Simulation summary

Formula & Space group & Functional & Result & experiment \\
\hline
mazorite (barium phosphate) & - & GGA-PBE & density ρ 5.06 g/cm^3; formation energy with respect to competing phases -116 meV/atom; E_coh 5.77 eV atom⁻¹ & density 5.25 g/cm³ \\
tetragonal GaNi₂MgH & P4/mmm, tetragonal & LDA & magnetic moment 0.00 μ_B/atom & - \\
rhombohedral LuNa₂IO₆ & R3, rhombohedral & GGA-PBE & E_form -1.61 eV atom⁻¹ & - \\
tetragonal RhRb₄O₄ & I4/m, tetragonal & PBE0 & DFT-PBE0 energy gap Eg 3.29 eV & - \\